Calculated properties

* monoclinic In4AlP5 (Cm), uniaxially strained by -1.5% along [010]: PBEsol mean atomic volume 24.1 Å³ per atom
* cubic LiTi2Se4 (Fd-3m): MACE-MPA-0 (machine-learned potential) (remark: without LO-TO splitting) highest Γ-point phonon frequency 346 1/cm